Li2MnW3O12 [P2/c]; r2SCAN+U; highest magnetic moment on any atom: 2.62 μ_B; μ0M: 0.00 T; energy advantage of parallel spin alignment over the best alternative arrangement: -7 meV per magnetic atom
Cr₂Mn₂SiB₄ [Immm]; DFT-r2SCAN (remark: the magnetic order is undecided); highest magnetic moment on any atom: 2.20 μ_B; μ0M: 0.61 T; modulus of the electron spin polarization P(EF): 1 %; energy advantage of parallel spin alignment over the best alternative arrangement: 3 meV per magnetic atom
V₂W₂AlC₃ [P6₃/mmc]; DFT-r2SCAN (remark: the magnetic order is undecided); highest magnetic moment on any atom: 0.29 μ_B; μ0M: 0.00 T; modulus of the electron spin polarization P(EF): 0.00 %; energy advantage of parallel spin alignment over the best alternative arrangement: -1 meV per magnetic atom
Ni₂₂Ge₇S₄ [Cm]; r2SCAN+rVV10 (remark: the magnetic order is undecided); highest magnetic moment on any atom: 0.25 μ_B; μ0M: 0.02 T; modulus of the electron spin polarization P(EF): 7 %; energy advantage of parallel spin alignment over the best alternative arrangement: 0.0 meV per magnetic atom
Fe8TiO14 [R3]; r2SCAN+U; highest magnetic moment on any atom: 3.96 μ_B; μ0M: 0.33 T; energy advantage of parallel spin alignment over the best alternative arrangement: -210 meV per magnetic atom
Fe7Co11 [Cmmm]; DFT-r2SCAN; highest magnetic moment on any atom: 3.08 μ_B; μ0M: 2.35 T; modulus of the electron spin polarization P(EF): 44 %; energy advantage of parallel spin alignment over the best alternative arrangement: 89 meV per magnetic atom
FeCo₃Pt₂ [P2/c]; DFT-r2SCAN; highest magnetic moment on any atom: 3.13 μ_B; μ0M: 1.47 T; modulus of the electron spin polarization P(EF): 63 %; energy advantage of parallel spin alignment over the best alternative arrangement: 73 meV per magnetic atom
CuRuO₄ [Cmmm]; DFT-r2SCAN; highest magnetic moment on any atom: 0.65 μ_B; μ0M: 0.00 T; modulus of the electron spin polarization P(EF): 0.00 %; energy advantage of parallel spin alignment over the best alternative arrangement: -33 meV per magnetic atom
CeRh2As [Pnma]; DFT-r2SCAN (remark: the magnetic order is undecided); highest magnetic moment on any atom: 0.54 μ_B; μ0M: 0.09 T; modulus of the electron spin polarization P(EF): 62 %; energy advantage of parallel spin alignment over the best alternative arrangement: 1 meV per magnetic atom
Al₃VO₆ [P2]; DFT-r2SCAN; highest magnetic moment on any atom: 1.47 μ_B; μ0M: 0.00 T; energy advantage of parallel spin alignment over the best alternative arrangement: -3 meV per magnetic atom
PbCu₇Mn₄AlGe₃Se₁₆ [P1]; DFT-r2SCAN; highest magnetic moment on any atom: 4.28 μ_B; μ0M: 0.00 T; energy advantage of parallel spin alignment over the best alternative arrangement: -8 meV per magnetic atom
Ti₃NbIn₂N₂ [P3m1]; DFT-r2SCAN (remark: the magnetic order is undecided); highest magnetic moment on any atom: 0.06 μ_B; μ0M: 0.01 T; modulus of the electron spin polarization P(EF): 1 %; energy advantage of parallel spin alignment over the best alternative arrangement: 1 meV per magnetic atom
ZnV₇O₁₆ [Pm]; DFT-r2SCAN; highest magnetic moment on any atom: 0.75 μ_B; μ0M: 0.21 T; modulus of the electron spin polarization P(EF): 100 %; energy advantage of parallel spin alignment over the best alternative arrangement: 8 meV per magnetic atom
Sn₃Ta₇O₂₀ [C2/c]; DFT-r2SCAN (remark: the magnetic order is undecided); highest magnetic moment on any atom: 0.10 μ_B; μ0M: 0.03 T; modulus of the electron spin polarization P(EF): 60 %; energy advantage of parallel spin alignment over the best alternative arrangement: 2 meV per magnetic atom
pyrochlore-type PbTcO₃; DFT-r2SCAN; highest magnetic moment on any atom: 1.45 μ_B; μ0M: 0.42 T; modulus of the electron spin polarization P(EF): 96 %; energy advantage of parallel spin alignment over the best alternative arrangement: 13 meV per magnetic atom
ordered Fe₃Ga₀.₅Al₀.₅ [Cmmm]; DFT-r2SCAN; highest magnetic moment on any atom: 2.59 μ_B; μ0M: 1.75 T; modulus of the electron spin polarization P(EF): 49 %; energy advantage of parallel spin alignment over the best alternative arrangement: 44 meV per magnetic atom
Ni₂Cu [Pmmn]; DFT-r2SCAN (remark: the magnetic order is undecided); highest magnetic moment on any atom: 0.79 μ_B; μ0M: 0.00 T; modulus of the electron spin polarization P(EF): 0.00 %; energy advantage of parallel spin alignment over the best alternative arrangement: -3 meV per magnetic atom
BaLa₈ [C2/m]; r2SCAN+rVV10 (remark: the magnetic order is undecided); highest magnetic moment on any atom: 0.13 μ_B; μ0M: 0.00 T; modulus of the electron spin polarization P(EF): 0.00 %
Fe8Co2Si [C2/m]; DFT-r2SCAN; highest magnetic moment on any atom: 2.83 μ_B; μ0M: 2.25 T; modulus of the electron spin polarization P(EF): 31 %; energy advantage of parallel spin alignment over the best alternative arrangement: 57 meV per magnetic atom
Sc₃Hf₂In₃ [P6₃/mcm]; DFT-r2SCAN (remark: the magnetic order is undecided); highest magnetic moment on any atom: 0.20 μ_B; μ0M: 0.00 T; modulus of the electron spin polarization P(EF): 0.00 %; energy advantage of parallel spin alignment over the best alternative arrangement: -1 meV per magnetic atom
GeMo₂O₆ [P4₂/mnm]; DFT-r2SCAN; highest magnetic moment on any atom: 0.48 μ_B; μ0M: 0.00 T; modulus of the electron spin polarization P(EF): 0.00 %; energy advantage of parallel spin alignment over the best alternative arrangement: -26 meV per magnetic atom
Hg3Cd8MoAsTe8Se3 [P1]; r2SCAN+rVV10; highest magnetic moment on any atom: 1.83 μ_B; μ0M: 0.00 T; energy advantage of parallel spin alignment over the best alternative arrangement: -1 meV per magnetic atom
TlNi₂GeO₃(AsO₄) [P3̄]; r2SCAN+U+rVV10; highest magnetic moment on any atom: 1.72 μ_B; μ0M: 0.00 T; energy advantage of parallel spin alignment over the best alternative arrangement: -3 meV per magnetic atom
Y7Cu16TiO32 [P1]; r2SCAN+U (remark: the magnetic order is undecided); highest magnetic moment on any atom: 0.64 μ_B; μ0M: 0.06 T; energy advantage of parallel spin alignment over the best alternative arrangement: 0.0 meV per magnetic atom